DFT results

PBE predicts that K<sub>4</sub>Pd<sub>2</sub>Sn<sub>9</sub> in I4mm, tetragonal has a volume per atom of 35.7 Å3/atom.
PBEsol+DMFT at 600 K with U = 7 eV, paramagnetic predicts that GaCr(BO<sub>3</sub>)<sub>2</sub> in R-3, rhombohedral (u: 7.0, double counting: following, kelvin: 600) has a largest PM-state long-lived site magnetic moment along one axis calculated with DMFT of 3.0 μB and a largest DMFT instantaneous on-site magnetic moment (z component) of 3.10 μB.
r2SCAN predicts that monoclinic Cu2SiS3 in Cc has an energy change ΔE on losing sulfur as a solid of 0.98 eV per S atom and a weight loss as sulfur in the first decomposition step of 25.5 %.
r2SCAN gives Ca<sub>2</sub>PtAu in Fm-3m, cubic an E<sub>form</sub> of -0.89 eV per atom.
PBE+U linear response, Monte Carlo gives K<sub>2</sub>CoPdF<sub>6</sub> in P4/m, tetragonal (transition: Néel) an AFM transition temperature T_N from linear-response J<sub>ij</sub> of 351 K.
r2SCAN predicts that Y2InGa2 in P4/mbm (element: H) has a mean hydrogen binding energy in the H-filled host of 0.16 eV.
r2SCAN predicts that Mn3BiN in P-4m2 has a maximum local moment m<sub>max</sub> of 3.88 μB, a μ_0M_s of 0.00 T, a magnitude of the spin polarisation of the Fermi-level density of states of 0.0 % and an energy change from FM to the most stable non-FM ordering of -310 meV per magnetic atom.
G0W0@r2SCAN (with r2SCAN's spin-orbit coupling added) predicts that CsTl<sub>3</sub>F<sub>4</sub> in Cm, monoclinic has a calculated min. direct gap (G0W0, incl. SOC) of 5.04 eV and a calculated difference between the direct and fundamental band gaps (G0W0+SOC) of 0.00 eV.